First-principles data

At the r2SCAN meta-GGA level, Ni3Be2Zn3 (P4/mmm, #123) shows a magnetic moment of 0.00 μB per atom.
According to r²SCAN+rVV10, Rb2LiScI6 (Fm-3m, #225) has a magnetic moment of 0.00 μB per atom.